Calculated properties

PBE+D3(BJ) gives monoclinic As2S3 in C2/m, monoclinic (on the lattice of As2Se3) a G_Hill of 12.13 GPa, a Young's modulus (Voigt–Reuss–Hill average) of 26.59 GPa and a ν (Hill average) of 0.096. When unstrained As2S3 (amorphous) is measured, the shear modulus is 6.1 GPa. When unstrained As2S3 (amorphous, glass) is measured, the Young's modulus is 15.85 GPa and the Poisson's ratio is 0.296.
SevenNet-l3i5 (machine-learned potential) gives rhombohedral Sn2Si3Ge5 in R3m, rhombohedral a G_Hill of 27.26 GPa and a Young's modulus (Voigt–Reuss–Hill average) of 71.76 GPa.
PET-OMat-S (machine-learned potential) predicts that trigonal Bi2GaTl in P3m1, trigonal has a G_Hill of 13.04 GPa, a Young's modulus (Voigt–Reuss–Hill average) of 34.16 GPa, an elastic tensor component C11 of 47.37 GPa, an elastic tensor component C12 of 22.75 GPa, an elastic tensor component C13 of 17.64 GPa and an elastic tensor component C33 of 58.39 GPa.
MACE-MPA-0 (machine-learned potential) gives cubic Sr3NP in Pm-3m, cubic a G_Hill of 23.92 GPa, a Young's modulus (Voigt–Reuss–Hill average) of 59.92 GPa, an elastic tensor component C11 of 77.57 GPa, an elastic tensor component C12 of 21.65 GPa, an elastic tensor component C44 of 21.56 GPa and a ν (Hill average) of 0.252.